SiH3(NEt2) adsorbed on bare Ru(0001), coverage 0.99 per nm², reacted: split into SiC4H10N (on Ru) and 3 × H (on Ru), 2 Si-H and 1 C-H bonds opened; rev-vdW-DF2; shortest Si(adsorbate)-Ru(surface) bond length 2.35 Å